1. α-gallium mononitride, N-site vacancy neighboring H at an interstitial site, charge +1, spin 1/2, about Cs symmetry, nucleus: N with 4 Ga at 1.92 to 1.95 Å, 1.92 Å from the atom with the most spin, mean of 4 alike: HSE06 hybrid DFT (remark: this charge is never the stable one) p-projected spin magnetization within the atom's PAW sphere 0.034 electrons
2. the reaction CO* → C* + O* on Mo(110) precovered with 12.5 CO per nm², 1.12 nm² cell: harmonic transition-state theory on r2SCAN+rVV10//rev-vdW-DF2 (remark: the same calculation in rev-vdW-DF2 missed its lab check on clean surfaces' barriers; the barrier may be too high, as the path starts above the reactants' lowest state) base-10 logarithm of the forward reaction rate constant in s⁻¹ at 200 °C -5.5, base-10 logarithm of the forward reaction rate constant in s⁻¹ at 300 °C -2.4, base-10 logarithm of the forward reaction rate constant in s⁻¹ at 400 °C -0.2, log10 of the reverse reaction rate per site in s⁻¹ at unit coverages and 300 °C -11.4, log₁₀ of the reaction probability per gas-surface collision at 300 °C, without blocking by the layer -5.7
3. F* on Ir(211): optB88-vdW//rev-vdW-DF2 (remark: the same calculation in rev-vdW-DF2 missed its lab check on binding energies) Gibbs free energy change on adsorption (harmonic) at 200 °C and 10 Pa -3.21 eV, Gibbs free energy change on adsorption (harmonic) at 300 °C and 10 Pa -3.01 eV, Gibbs free energy change on adsorption (harmonic) at 400 °C and 10 Pa -2.80 eV
4. OsSi (Pm-3m), Si vacancy: r2SCAN meta-GGA Ω_rel (supercell size: 216 sites) -5.6 Å3, minimum distance between the vacant lattice site and Os 2.59 Å
5. Si(110) surface with each topmost Si atom capped by one hydrogen atom, reaction Si-H* + PH2(tBu) → Si-PH(tBu)* + H2 (PH2(tBu) = (tert-butyl)phosphine), lateral cell area: 1.25 nm²: ωB97M-V//r2SCAN+rVV10 (remark: r2SCAN+rVV10 missed its lab check on barriers) energy barrier with respect to the adsorbed state 2.36 eV, energy of the transition state with respect to the separated reactants 1.99 eV
6. amorphous In-Ga-Zn-O (In:Ga:Zn = 10:1:1), In atom (bonded to 4 O; to 5 O without the defect; 2.33 Å from the defect) at an O vacancy holding two H (charge +2; as one H on metal and a hydroxyl; the missing O was bonded to 3 In; nearest metals In at 1.8 Å, In at 2.3 Å, In at 2.3 Å, In at 3.2 Å and In at 3.6 Å): HSE06 on r2SCAN geometries (remark: such values missed their lab check, which had only other elements; a learned potential made the glass) ¹¹⁵In NQCC (C_Q) -301 MHz
7. gas-phase electron-impact dissociative ionization e + GaF(OH) → GaF⁺ + OH + 2e: ωB97M-V//ωB97X-D3(BJ) (remark: not checked against measurements) 0 K thermochemical threshold energy 12.43 eV
8. amorphous TiSi2O6 with one added Cu atom, charge state +1, EF at midgap, averaged over the lowest-energy site of each cell: HSE06 on r2SCAN geometries (remark: not checked against measurements; a learned potential made the glass) solution energy relative to a free Cu atom -3.19 eV
9. Pt(MeCp)Me3 adsorbed on AlN(0001), with NH2 on three in four of the top Al atoms and NH3 on the rest, coverage 1.00 per nm², intact: RPBE-D3//r2SCAN+rVV10 (remark: not checked against measurements; the slab has an unscreened polarization field) Ead (negative values indicate attraction to the surface) -0.64 eV
10. Cu (copper) (Fm-3m), complex of two fluorine atoms replacing two copper atoms, 108-site supercell, 5.12 Å apart, on lattice sites 4.37 Å apart, sharing no host neighbours: r2SCAN meta-GGA (remark: this method missed its lab check on indium's pairs in Cu and Ag) pair binding energy (positive when binding is favorable) 0.026 eV
11. zinc-blende boron nitride, Si incorporated on the B sublattice, 1E20 defects/cc, defect charge +1, free-carrier scattering off: HSE06 (partly with r2SCAN force constants) + T-matrix and Boltzmann transport (remark: the same calculation in r2SCAN missed its lab check on dopants that give free carriers) average defect scattering rate of 3 THz phonons from mass contrast alone 0.043 ns⁻¹, average defect scattering rate of 4 THz phonons from mass contrast alone 0.15 ns⁻¹, average defect scattering rate of 6 THz phonons from mass contrast alone 0.93 ns⁻¹, average defect scattering rate of 8 THz phonons from mass contrast alone 4.2 ns⁻¹, average defect scattering rate of 12 THz phonons from mass contrast alone 64 ns⁻¹, average defect scattering rate of 16 THz phonons from mass contrast alone 82 ns⁻¹
12. gaseous W(NMe2), name: (dimethylamido)tungsten: r2SCAN-D4//ωB97X-D3(BJ) (remark: not checked against measurements) VIE 6.03 eV, adiabatic ionization potential 6.01 eV, VEA 0.35 eV, adiabatic EA 0.51 eV, anion VDE 0.71 eV
13. OsAl (Pm-3m), F_i migration: PBEsol on rescaled r2SCAN geometries (remark: not checked against measurements) classical energy barrier to three-dimensional migration (no ZPE) 0.37 eV, ZPE-corrected 3D migration barrier (ZPE from r2SCAN) 0.36 eV
14. clean GaAs(110) surface, Cl atom (in ClMoO2; bonded to Mo) of the adsorbed product of the step MoO2Cl2 → MoO2Cl* + Cl*, adsorption density 0.74 nm⁻²: r2SCAN on r2SCAN+rVV10 geometries (remark: the product may have lower forms) net Bader charge of the chlorine atom in the ground state -0.45 e
15. amorphous In2O3 (a-In2O3), In atom (bonded to 5 O; 2.84 Å from the defect) at interstitial H (charge +1; as a hydroxyl; nearest metals In at 2.7 Å, In at 2.7 Å, In at 2.7 Å, In at 2.8 Å and In at 2.9 Å): HSE06 on r2SCAN geometries (remark: such values missed their lab check, which had only other elements; a learned potential made the glass) ¹¹⁵In NQCC (C_Q) -384 MHz
16. gas-phase reaction HfEt(OMe)3 → HfH(OMe)3 + C2H4: r2SCAN-D4//PBE0-D3(BJ) (remark: not checked against measurements) 298 K reaction enthalpy 124.2 kJ mol⁻¹